1. AuSrP [No. 119]: r2SCAN lattice parameter along the a axis 4.319 Å, unit-cell parameter c 14.98 Å, volumetric mass density 7.500 g/cm^3, mean nearest-neighbour (NN) spacing 2.696 Å, average bond length from Sr to its 12 closest atoms 3.301 Å
2. CaCoAuSi2 [I-4m2]: PBEsol lattice parameter along the a axis 4.045 Å, unit-cell parameter c 10.05 Å, volumetric mass density 7.111 g/cm^3, mean nearest-neighbour (NN) spacing 2.539 Å, average bond length from Si to its 5 closest atoms 2.409 Å
3. Ga2Al2P3Sb [P3m1]: r2SCAN lattice parameter along the a axis 3.968 Å, unit-cell parameter c 13.12 Å, volumetric mass density 3.787 g/cm^3, mean nearest-neighbour (NN) spacing 2.400 Å, average bond length from Al to its 4 closest atoms 2.435 Å
4. ZnIrMg [No. 38]: PBEsol lattice parameter along the a axis 4.280 Å, lattice parameter b 3.033 Å, unit-cell parameter c 13.41 Å, volumetric mass density 10.76 g/cm^3, mean nearest-neighbour (NN) spacing 2.656 Å, average bond length from Ir to its 12 closest atoms 2.750 Å
5. TaSe2, 2D slab, parallel-stacked bilayer, Se on top of Se: r2SCAN+D3(BJ) lattice parameter along the a axis 3.487 Å, mean nearest-neighbour (NN) spacing 2.591 Å, thickness t measured between outermost atomic centres 10.12 Å, interlayer separation d (center to center) 6.859 Å
6. bcc W: r2SCAN lattice parameter along the a axis 3.169 Å, volumetric mass density 19.18 g/cm^3, mean nearest-neighbour (NN) spacing 2.744 Å, average bond length from W to its 8 closest atoms 2.744 Å; vs experiment: a = 3.16 Å (bcc, 298 K), density = 19.3 g/cm³ (cubic)
7. NbS2H, 2D slab, bilayer, 180° twist, S on top of Nb: HSE06+D3 lattice parameter along the a axis 3.298 Å, thickness t measured between outermost atomic centres 9.604 Å, interlayer separation d (center to center) 6.361 Å
8. Y2H2ClI3 [No. 156]: HSE06+D3 lattice parameter along the a axis 3.918 Å, unit-cell parameter c 15.19 Å, volumetric mass density 4.899 g/cm^3, mean nearest-neighbour (NN) spacing 2.640 Å, average bond length from Y to its 3 closest atoms 2.262 Å
9. Sn2Ta3Zr [No. 42]: r2SCAN lattice parameter along the a axis 5.680 Å, lattice parameter b 9.535 Å, unit-cell parameter c 9.018 Å, volumetric mass density 11.85 g/cm^3, mean nearest-neighbour (NN) spacing 2.774 Å, average bond length from Sn to its 10 closest atoms 2.875 Å
10. Zn3Ni [No. 139]: r2SCAN lattice parameter along the a axis 3.611 Å, unit-cell parameter c 7.738 Å, volumetric mass density 8.387 g/cm^3, mean nearest-neighbour (NN) spacing 2.554 Å, average bond length from Ni to its 12 closest atoms 2.615 Å
11. PdPt2NiGe2 [P3m1]: r2SCAN lattice parameter along the a axis 4.009 Å, unit-cell parameter c 6.500 Å, volumetric mass density 12.86 g/cm^3, mean nearest-neighbour (NN) spacing 2.453 Å, average bond length from Ge to its 7 closest atoms 2.477 Å
12. Ti2PSe2, 2D slab, bilayer, 0° twist, Se atop Ti: r2SCAN+D3(BJ) lattice parameter along the a axis 3.502 Å, mean nearest-neighbour (NN) spacing 2.501 Å, thickness t measured between outermost atomic centres 15.02 Å, interlayer separation d (center to center) 9.073 Å
13. LuHBr2 [No. 194]: r2SCAN+D3(BJ) lattice parameter along the a axis 3.721 Å, unit-cell parameter c 14.00 Å, volumetric mass density 6.642 g/cm^3, mean nearest-neighbour (NN) spacing 2.506 Å, average bond length from Lu to its 3 closest atoms 2.148 Å
14. RhSr2 [No. 225]: r2SCAN lattice parameter along the a axis 7.295 Å, volumetric mass density 4.758 g/cm^3, mean nearest-neighbour (NN) spacing 3.159 Å, average bond length from Rh to its 8 closest atoms 3.159 Å
15. cubic AlLaO3: PBEsol lattice parameter along the a axis 3.771 Å, volumetric mass density 6.622 g/cm^3, mean nearest-neighbour (NN) spacing 2.042 Å, average bond length from Al to its 6 closest atoms 1.886 Å; vs experiment: a = 3.79 Å (E2_1 (perovskite type)); AlLaO3 (rhombohedral perovskite, R-3c): density = 6.51 g/cm³
16. Mn2WReTa4 [No. 25]: r2SCAN lattice parameter along the a axis 3.129 Å, lattice parameter b 4.444 Å, unit-cell parameter c 8.856 Å, volumetric mass density 16.23 g/cm^3, mean nearest-neighbour (NN) spacing 2.660 Å, average bond length from Mn to its 8 closest atoms 2.686 Å
17. ZnAuPt2Ba4 [No. 187]: r2SCAN lattice parameter along the a axis 4.667 Å, unit-cell parameter c 16.76 Å, volumetric mass density 6.314 g/cm^3, mean nearest-neighbour (NN) spacing 3.025 Å, average bond length from Ba to its 6 closest atoms 3.357 Å
18. Mg3ZnS4 [P-43m]: HSE06 lattice parameter along the a axis 5.599 Å, volumetric mass density 2.521 g/cm^3, mean nearest-neighbour (NN) spacing 2.399 Å, average bond length from S to its 4 closest atoms 2.425 Å
19. Sb2S2Te, sheet, two layers, parallel, S over S: HSE06+D3 lattice parameter along the a axis 3.992 Å, mean nearest-neighbour (NN) spacing 2.754 Å, thickness t measured between outermost atomic centres 17.43 Å, interlayer separation d (center to center) 10.56 Å
20. Cr3Ge [No. 194]: r2SCAN lattice parameter along the a axis 5.138 Å, unit-cell parameter c 4.217 Å, volumetric mass density 7.875 g/cm^3, mean nearest-neighbour (NN) spacing 2.459 Å, average bond length from Ge to its 12 closest atoms 2.599 Å; vs experiment: Cr3Ge (cubic, Pm-3n): density = 7.68 g/cm³ (theoretical)
21. Sc2Ru3Co [R-3m]: r2SCAN lattice parameter along the a axis 5.128 Å, unit-cell parameter c 12.28 Å, volumetric mass density 8.050 g/cm^3, mean nearest-neighbour (NN) spacing 2.671 Å, average bond length from Ru to its 6 closest atoms 2.552 Å
22. ZnMnSr2O2S2 [No. 156]: r2SCAN lattice parameter along the a axis 3.951 Å, unit-cell parameter c 11.66 Å, volumetric mass density 4.126 g/cm^3, mean nearest-neighbour (NN) spacing 2.170 Å, average bond length from S to its 3 closest atoms 2.449 Å
23. In2CuAg [No. 187]: r2SCAN lattice parameter along the a axis 3.186 Å, unit-cell parameter c 8.738 Å, volumetric mass density 8.671 g/cm^3, mean nearest-neighbour (NN) spacing 2.798 Å, average bond length from Cu to its 6 closest atoms 2.738 Å
24. Au4PdSr [No. 187]: r2SCAN lattice parameter along the a axis 5.614 Å, unit-cell parameter c 4.559 Å, volumetric mass density 13.11 g/cm^3, mean nearest-neighbour (NN) spacing 2.865 Å, average bond length from Pd to its 6 closest atoms 2.790 Å